PBEsol ΔSCF on r2SCAN+rVV10 geometries gives a Cl atom (bonded to Mo; one of 2 alike) of intact adsorbed MoO2Cl2 on hydroxylated MgO(111) surface with 13.1 bridging OH groups per nm² (at a coverage of 1.09/nm²) (remark: not checked against measurements; a bond of the surface opens; less sure, as electrons probably drifted into a level that the hole pulls down) a chemical shift ΔE_b of the chlorine 2p3/2 binding energy relative to chlorine bonded to molybdenum in MoO2Cl2 vapour of -4.79 eV.
PBEsol ΔSCF on r2SCAN+rVV10 geometries predicts that a Cl atom (bonded to Ta, and to Ge of the surface) of intact adsorbed TaCl5 on clean Ge(100)-p(2×2) with buckled dimers (at a coverage of 0.78/nm²) (remark: not checked against measurements) has a Cl 2p3/2 chemical shift referenced to gas-phase TaCl5, mean of 5 Cl bonded to Ta of -2.34 eV.
r2SCAN ΔSCF on r2SCAN+rVV10 geometries predicts that a Cl atom (bonded to W; accepting an H bond from O) of intact adsorbed WOCl4 on hydroxylated α-Al2O3(0001), with 15.3 bridging OH per nm² (coverage 0.73 per nm²) (remark: not checked against measurements; a bond of the surface opens) has a chemical shift ΔE_b of the chlorine 2p3/2 binding energy relative to chlorine bonded to tungsten in WOCl4 vapour of -3.53 eV, a Cl 2p3/2 CLS in the initial-state approximation, relative to Cl bonded to W in isolated WOCl4 molecules of -2.77 eV and a screening contribution to the Cl 2p3/2 binding energy shift with respect to Cl bound to W in gaseous WOCl4 of -0.76 eV.
PBEsol ΔSCF on r2SCAN+rVV10 geometries gives a Cl atom (bonded to Ti of the surface) of the adsorbed product of the step TiCl4 → TiCl3* + Cl* on TiN(100) (clean surface) (at a coverage of 0.86/nm²) (remark: not checked against measurements; not fully relaxed in its magnetic state; the product may have lower forms) a BE(Cl 2p3/2) + Φ(adsorbate-free surface) − BE(Cl 2p3/2, Cl bonded to Ti in TiCl4 gas) of -5.12 eV.